Computed values

## CrFeSb4(110) slab in P2/m, film thickness 11.1 Å
r²SCAN results
net magnetic moment: 0.94 μB/atom

## Pb2SeTe(100) slab in I4_1/amd, film thickness 15.7 Å
SCAN+rVV10 results
remark: doubtful: it includes the strain energy of another functional's geometry
surface energy: 0.25 J/m2

## Ti2PdGe2 in P4/mbm
LDA results
density of states within about 0.4 eV of the Fermi level: 0.685 states/eV per atom

## In4GaAl2N7 in Cm, neutral gallium-on-indium antisite defect (site 3 of 4), 28-site supercell
MS-PBEl results
calculated widest gap near the Fermi level: 0.806 eV
calculated gap between filled and empty levels: 0.806 eV

## Au6CuSn12 in R-3
HSE06 results
calculated band gap: 0.00 eV

## Ir7NiSn3Ge in Cm
r²SCAN results
density: 16.43 g/cm³
mean distance to the nearest neighbour: 2.628 Å
lattice constant a: 12.24 Å
lattice constant b: 4.019 Å
lattice constant c: 8.608 Å
β of the conventional cell: 118.9 °

## MgIn2SiN4 in I-42m
LDA results
calculated band gap: 1.42 eV

## La2TaN3O(100) slab in Immm, film thickness 4.0 Å
PBEsol results
surface energy: 1.01 J/m2

## Pt5Cu3 in P1, palladium replacing platinum (site 4 of 5), sublattice concentration 1/15
PBEsol results
density of states within about 0.4 eV of the Fermi level: 0.884 states/eV per atom

## MgCd2HgTe4 in I-4
HSE06 results
calculated band gap: 1.49 eV

## Y3Pd2Mg in P4/mmm
r²SCAN results
volume: 23.6 Å³/atom

## Ru2IrSi3(110) slab in P4/mmm, film thickness 4.2 Å
TM results
calculated band gap: 0.00 eV

## YAgS2(100) slab in P2/m, film thickness 19.4 Å
LDA results
remark: doubtful: it includes the strain energy of another functional's geometry
surface energy: 0.46 J/m2

## TaMo2ReSe8 in Pmm2, neutral molybdenum vacancy (site 1 of 2), 24-atom simulation cell, with respect to the elemental phases
r²SCAN results
remark: doubtful: it includes the strain energy of another functional's geometry
formation energy: 4.07 eV

## Pd6InBi2(10-10) slab in P-62m, film thickness 13.0 Å
PBEsol results
work function: 4.43 eV

## Cs3CuF6 in P-1, neutral Cs vacancy (8-fold site), 30-atom cell, from the pure elements
HSE06 results
remark: doubtful: it includes the strain energy of another functional's geometry
formation energy: 6.23 eV

## ScAg2In4 in P4/mmm, zinc replacing indium, sublattice concentration 1/16
PBEsol results
substitution energy: 0.25 eV

## Zr3Al2(100) slab in P4_2/mnm, film thickness 15.2 Å
PET-OMat-S (machine-learned potential) results
surface energy: 1.78 J/m2

## TaNi5 in P2/m
PBEsol results
elastic Debye temperature: 439.9 K

## Sr2AgCu3P4 in P-4m2
r²SCAN results
lattice constant a: 4.224 Å
lattice constant c: 9.885 Å

## CoPd3 in P4/mmm
PBEsol+DMFT results
largest lasting moment of a d shell in the paramagnet: 1.900 μB
largest instantaneous moment of a d shell: 2.021 μB

## HfFeRhAl, (110) film, about 9 Å thick
HSE06 results
net magnetic moment: 0.27 μB/atom

## FeMnCo2Ni8 in P-31m
r²SCAN results
net magnetic moment: 1.30 μB/atom

## LaSnSe in I4/mmm, neutral selenium self-interstitial, 30-atom simulation cell, with respect to the elemental phases
HSE06 results
remark: doubtful: it includes the strain energy of another functional's geometry
formation energy: -0.65 eV